The reaction Si-O + H2 → Si-H + H-O of one molecule with one Si-O bond in amorphous-phase SiO₂ (site selected as typical, Si–O distance 1.62 Å, first shell of 4 O for the attacked Si and 2 Si for the leaving O, Si–O–Si = 139°) was studied in r²SCAN+rVV10 (remark: a learned potential made the glass), where its ZPVE contribution to the reactant-complex energy (w.r.t. the infinitely separated molecule and glass) equals 0.08 eV and its ΔE_ZPE for the reaction (starting from the free gas and the empty glass) equals 0.27 eV. The reaction Si-CH3 + H2 → Si-H + CH4 of one molecule with one Si-CH3 bond in organosilicate glass (SiCOH) with one methyl group to each Si (modelled as Si22C22O33H66) (at one 1.85 Å bond picked as typical, with the attacked Si bonded to 3 O and 1 C, and the leaving C to 3 H and 1 Si at angles of 110°, 111° and 112° to the bond) was studied in r²SCAN+rVV10 (remark: the glass is a bond-switching model), where its ZPVE contribution to the reactant-complex energy (w.r.t. the infinitely separated molecule and glass) equals 0.07 eV and its zero-point contribution to the reaction energy (referenced to the isolated molecule and the empty glass, by-product in the gas phase) equals 0.19 eV. The reaction P-O + H2 → P-H + H-O of one molecule with one P-O bond in BPSG dielectric containing three boron and two phosphorus atoms per 14 silicon atoms (represented by Si₂₈B₆P₄O₇₅) (one typical site, d(P–O) = 1.56 Å, ∠P–O–Si = 143°, attacked P coordination 4 O, leaving O coordination 1 P + 1 Si) was studied in r²SCAN+rVV10 (remark: the glass is a bond-switching model), where its ZPVE contribution to the reactant-complex energy (w.r.t. the infinitely separated molecule and glass) equals 0.15 eV and its ΔE_ZPE for the reaction (starting from the free gas and the empty glass) equals 0.29 eV. Within r²SCAN+rVV10, the reaction Si-N + H2O → Si-OH + H-N of one molecule with one Si-N bond in hydrogenated amorphous silicon carbon nitride (SiCN:H) with 39 at.% H (model composition Si₃₆N₂₂C₂₈H₅₄) (one Si–N bond (1.77 Å) selected for a low-lying TS, with 2 N and 2 C on the attacked Si, and 1 H and 2 Si on the leaving N, whose other bonds make angles of 116° and 118° with it) (remark: the glass is a bond-switching model) is found to have a ZPVE contribution to the reactant-complex energy (w.r.t. the infinitely separated molecule and glass) of 0.08 eV and a ΔE_ZPE for the reaction (starting from the free gas and the empty glass) of 0.15 eV. The reaction Si-O + HBr → Si-Br + H-O of one molecule with one Si-O bond in amorphous Si2N2O (at one 1.63 Å bond picked for a low transition state and for a low product, with the attacked Si bonded to 3 O and 1 N, and the leaving O to 2 Si at an angle of 120° to the bond) was studied in r²SCAN+rVV10 (remark: a learned potential made the glass), where its ZPVE contribution to the reactant-complex energy (w.r.t. the infinitely separated molecule and glass) equals 0.06 eV. The reaction Al-O + NH3 → Al-NH2 + H-O of one molecule with one Al-O bond in amorphous-phase Zr₂Al₂O₇ (at one 1.85 Å bond chosen for a low-energy saddle point, where the Al under attack has 5 O neighbours and the leaving O has 1 Al and 3 Zr, its other bonds lying at 91°, 101° and 110° to this one) was studied in r²SCAN+rVV10 (remark: a learned potential made the glass), where its ZPVE contribution to the reactant-complex energy (w.r.t. the infinitely separated molecule and glass) equals 0.17 eV. Within r²SCAN+rVV10, the reaction P=O + HF → P(F)-OH of one molecule with one P=O bond in Si₃₂P₄O₇₄ supercell representing PSG with Si/P = 8 (at one 1.46 Å bond picked as typical, with the attacked P bonded to 4 O, and the double bond's O to 1 P) (remark: the glass is a bond-switching model) is found to have a ZPVE contribution to the reactant-complex energy (w.r.t. the infinitely separated molecule and glass) of 0.07 eV, a ΔZPE‡ relative to the separated gas molecule and glass host of 0.05 eV and a ΔE_ZPE for the reaction (starting from the free gas and the empty glass) of 0.13 eV. Within r²SCAN+rVV10, the reaction Si-O + HF → Si-F + H-O of one molecule with one Si-O bond in borosilicate glass with an atomic ratio B:Si = 4:15 (modeled as Si₃₀B₈O₇₂) (site selected as typical, Si–O distance 1.63 Å, first shell of 4 O for the attacked Si and 2 Si for the leaving O, Si–O–Si = 124°) (remark: the glass is a bond-switching model) is found to have a ZPVE contribution to the reactant-complex energy (w.r.t. the infinitely separated molecule and glass) of 0.07 eV and a ΔE_ZPE for the reaction (starting from the free gas and the empty glass) of 0.09 eV. Within r²SCAN+rVV10, the reaction Mg-O + H2O → Mg-OH + H-O of one molecule with one Mg-O bond in amorphous-phase MgSiO₃ (at one representative 1.99 Å Mg–O bond, attacked Mg coordinated by 5 O, leaving O by 1 Si and 2 Mg at 121° and 145° to that bond) (remark: a learned potential made the glass; other bonds change too) is found to have a ZPVE contribution to the reactant-complex energy (w.r.t. the infinitely separated molecule and glass) of 0.14 eV. Within r²SCAN+rVV10, the reaction Si-O + NH3 → Si-NH2 + H-O of one molecule with one Si-O bond in Si₂₇C₁₈O₄₅H₅₄ supercell representing low-k OSG (SiCOH) with 2 terminal methyls per 3 Si (representative scissile bond of 1.63 Å, attacked Si center bearing 3 O and 1 C, departing O 2-fold coordinated by Si with a bond angle of 148°) (remark: the glass is a bond-switching model) is found to have a ZPVE contribution to the reactant-complex energy (w.r.t. the infinitely separated molecule and glass) of 0.06 eV and a ΔE_ZPE for the reaction (starting from the free gas and the empty glass) of 0.06 eV. The reaction Si-OH + NH3 → Si-NH2 + H2O of one molecule with one Si-OH bond in amorphous SiO2 with one OH group to six Si (modelled as Si36O75H6) (at one 1.61 Å bond picked for a low transition state, with the attacked Si bonded to 4 O, and the leaving O to 1 H and 1 Si at an angle of 125° to the bond) was studied in r²SCAN+rVV10 (remark: the glass is a bond-switching model; other bonds change too), where its ZPVE contribution to the reactant-complex energy (w.r.t. the infinitely separated molecule and glass) equals 0.16 eV. The reaction Hf-O + H2O → Hf-OH + H-O of one molecule with one Hf-O bond in amorphous-phase Hf₂Si₂O₅N₂ (for a single 2.02 Å bond selected for its low transition-state energy, attacked Hf coordinated by 3 O and 2 N, leaving O by 3 Hf at 122° and 133° to that bond) was studied in r²SCAN+rVV10 (remark: a learned potential made the glass; other bonds change too), where its ZPVE contribution to the reactant-complex energy (w.r.t. the infinitely separated molecule and glass) equals 0.11 eV. Within r²SCAN+rVV10, the reaction Si-H + H2 → Si-H + H2 of one molecule with one Si-H bond in amorphous hydrogenated silicon with 10 at.% hydrogen content (simulated as H₁₂Si₁₀₈) (at one 1.49 Å bond picked as typical, with the attacked Si bonded to 1 H and 3 Si, and the leaving H to 1 Si) (remark: a learned potential made the glass; some cells of the glass have a lower form) is found to have a ZPVE contribution to the reactant-complex energy (w.r.t. the infinitely separated molecule and glass) of 0.10 eV. Within r²SCAN+rVV10, the reaction Si-N + H2 → Si-H + H-N of one molecule with one Si-N bond in amorphous-phase Si₃N₄ (single reaction site picked for a low TS: breaking bond 1.79 Å, first shell of attacked Si 4 N, first shell of leaving N 3 Si, angles to the bond at leaving atom 108° and 123°) (remark: a learned potential made the glass) is found to have a ZPVE contribution to the reactant-complex energy (w.r.t. the infinitely separated molecule and glass) of 0.19 eV and a ΔE_ZPE for the reaction (starting from the free gas and the empty glass) of 0.30 eV. The reaction Si-Si + H2O → Si-OH + H-Si of one molecule with one Si-Si bond in amorphous SiC:H dielectric whose H atomic fraction is 42% (represented by Si₄₀C₄₄H₆₀) (at a representative 2.4 Å Si–Si bond, attacked Si coordinated by 1 H, 1 C and 2 Si, leaving Si by 3 C and 1 Si at 89°, 111° and 119° to the bond) was studied in r²SCAN+rVV10 (remark: the glass is a bond-switching model), where its ZPVE contribution to the reactant-complex energy (w.r.t. the infinitely separated molecule and glass) equals 0.07 eV, its ΔZPE‡ relative to the separated gas molecule and glass host equals 0.01 eV and its ΔE_ZPE for the reaction (starting from the free gas and the empty glass) equals 0.06 eV. The reaction Si-O + NH3 → Si-NH2 + H-O of one molecule with one Si-O bond in organosilicate glass (SiCOH) with CH2 as a quarter of its bridges (modelled as Si32C16O48H32) (at one 1.62 Å bond picked for a low transition state, with the attacked Si bonded to 4 O, and the leaving O to 2 Si at an angle of 135° to the bond) was studied in r²SCAN+rVV10 (remark: the glass is a bond-switching model), where its ZPVE contribution to the reactant-complex energy (w.r.t. the infinitely separated molecule and glass) equals 0.13 eV, its ΔZPE‡ relative to the separated gas molecule and glass host equals 0.04 eV and its ΔE_ZPE for the reaction (starting from the free gas and the empty glass) equals 0.08 eV.